Calculated properties

We ran r2SCAN+rVV10 on C₁₈H₂₈CoF₆O₆ (#2) and found that its Co-site Vzz is 13.4 ×10²¹ V/m², its asymmetry parameter η of the Co EFG tensor is 0.36, its abs(CQ) for Co is 136 MHz and its maximum cobalt nuclear quadrupole resonance (NQR) frequency is 28.8 MHz.
We ran DFT (r2SCAN) on Am₃AlNiS₇ (#173) and found that its Ni-site Vzz is 1.44 ×10²¹ V/m², its asymmetry parameter η of the Ni EFG tensor is 0.00, its abs(CQ) for Ni is 5.63 MHz, its maximum nickel nuclear quadrupole resonance (NQR) frequency is 2.82 MHz, its Al-site Vzz is 0.24 ×10²¹ V/m² and its asymmetry parameter η of the Al EFG tensor is 0.00.
We ran DFT (r2SCAN) on PdBaGe (#198) and found that its Ba-site Vzz is -4.64 ×10²¹ V/m², its asymmetry parameter η of the Ba EFG tensor is 0.00, its abs(CQ) for Ba is 26.5 MHz, its maximum barium nuclear quadrupole resonance (NQR) frequency is 13.2 MHz, its Pd-site Vzz is 10.4 ×10²¹ V/m² and its asymmetry parameter η of the Pd EFG tensor is 0.00.
We ran r2SCAN+U+rVV10 on MnNiI₄ (#166) and found that its Ni-site Vzz is 0.21 ×10²¹ V/m², its asymmetry parameter η of the Ni EFG tensor is 0.00, its abs(CQ) for Ni is 0.806 MHz, its maximum nickel nuclear quadrupole resonance (NQR) frequency is 0.403 MHz, its Mn-site Vzz is -0.50 ×10²¹ V/m² and its asymmetry parameter η of the Mn EFG tensor is 0.00.